Computed values

beta-Si3N4 (0001) (clean surface), surface Si atom (bonded to 3 N, and to C of the adsorbate; 0.2 Å below the adsorbate-free surface's top heavy atom; one of 3 alike) beside reacted InMe3 (split into In (on N) and 3 × CH3 (on Si)), coverage 0.67 per nm² / PBEsol ΔSCF on r2SCAN+rVV10 geometries (remark: its lab check passed, but had no case like this; the surface is metastable, as it has a lower form; other products may be lower) / Si 2p3/2 core ionization energy (relative to the vacuum level of the surface with no adsorbate, calibrated using one experimental peak): 106.83 eV / silicon 2p3/2 core-electron binding energy shift (ΔCEBE) from the same level in the substrate: 0.10 eV
the gas-phase ligand exchange AlF3 + SiH2Cl2 → AlClF2 + SiH2ClF / CCSD(T)//ωB97X-D3(BJ) (remark: not checked against measurements) / enthalpic barrier at 298 K from infinitely separated reactants along the singlet reaction path: -10.7 kJ/mol
gas-phase dissociation InCl(NEt2) → InCl + NEt2 / r2SCAN-D4//ωB97X-D3(BJ) (remark: not checked against measurements) / energy required to break the bond at T = 0 K: 0.58 eV
aqueous cleavage of the Ge-Ge bond of GeH2(GeH3)-GeH3 (a cluster model of germanium) by water (helped by ethylenediamine), 3 further explicit waters, etchant at 1 mol/L, direct path with no adduct / ωB97M-V/SMD//B3LYP-D4 (remark: this method missed its lab check; ωB97M-V's barriers for Ge and SiGe are far above those from measured etch rates) / maximum Gibbs energy rise from the reactants or any minimum to a later transition state at 25 °C: 129.3 kJ/mol / log10 of the reaction rate per bond in 1/s from the Eyring equation at 25 °C with 1 M etchant: -9.9 / per-bond log_10(k_TST/L mol⁻¹ s⁻¹) at 25 °C in the dilute limit: -9.9
gas-phase reaction AlMe2(NHiPr) → AlHMe2 + HN=CMe2 / transition-state theory on CCSD(T)//PBE0-D3(BJ) (remark: not checked against measurements; the saddle lies below the separated products) / log10(k∞/s⁻¹) at 200 °C: -3.1 / log10(k∞/s⁻¹) at 300 °C: -0.2 / log10(k∞/s⁻¹) at 400 °C: 1.8
gaseous FeCl3, name: iron trichloride / r2SCAN-D4//ωB97X-D3(BJ) (remark: not checked against measurements) / vertical ionization energy: 10.97 eV / vertical first electron affinity: 3.44 eV / electron affinity (adiabatic): 3.59 eV / first VDE of the corresponding monoanion: 3.84 eV
ZrN in Fm-3m, substitutional Mn impurity at the Zr site (MnZr), rich limits set by the pure elements or spontaneous vacancies, ignoring other compounds / r2SCAN meta-GGA (remark: not checked against measurements) / dissolution energy of Mn from bulk Mn (Zr-rich): 2.12 eV / dissolution energy of Mn from bulk Mn (N-rich): -0.10 eV
substitutional C on one Al site 2.8 Å below the Al-terminated RuAl(100) surface, C relaxes off the site / BEEF-vdW on rescaled rev-vdW-DF2 geometries (remark: the same calculation in rev-vdW-DF2 missed its lab check on pure metals) / substitutional defect formation energy (μ_C from gaseous CH4 minus 2 H2, μ_Al from bulk solid Al): 4.78 eV / solute segregation energy (zero at the corresponding site 5.8 Å deep, negative where this site is more stable): -0.23 eV
gaseous Sc(NCO)3, name: tris(isocyanato)scandium / ωB97M-V without VV10//ωB97X-D3(BJ) (remark: not checked against measurements) / isotropic static electronic polarizability: 15.3 Å3
cyclo-C(CH2CH3)CH2CH2CH2CH2 adsorbed on the Ni/Si-terminated NiSi(111) surface / RPBE//rev-vdW-DF2 (remark: the same calculation in rev-vdW-DF2 missed its lab check) / E_form using CH4 gas and H2 gas as references: 6.27 eV
ZnO (P63mc) with Zr on 2.08% of the Zn sites (8.8×10²⁰ cm⁻³), periodic array of neutral dopants, at the undoped r2SCAN lattice, no spin-orbit coupling / HSE06 on r2SCAN geometries (remark: this method missed its lab check) / EF relative to the VB edge: 3.812 eV / doping-induced increase in optical bandgap: 1.487 eV / electron Drude effective mass: 0.486 m_0 / bare free-carrier plasmon energy: 2.24 eV
hydrogenated amorphous silicon nitride (SiN:H) with 20% H (modelled as Si44N62H26), reaction Si-N + HF → Si-F + H-N of one molecule with one Si-N bond, at one 1.86 Å bond picked for a low product, with the attacked Si bonded to 4 N, and the leaving N to 3 Si at angles of 120° and 128° to the bond, in the product / r2SCAN+rVV10 (remark: the glass is a bond-switching model) / d(Si–N) between the attacked and leaving atoms: 3.06 Å / distance from the molecule-derived F to the attacked Si site: 1.61 Å / internuclear distance r from the transferred H to the F of the attacking molecule: 1.99 Å / distance of the transferred hydrogen atom from the leaving nitrogen atom: 1.02 Å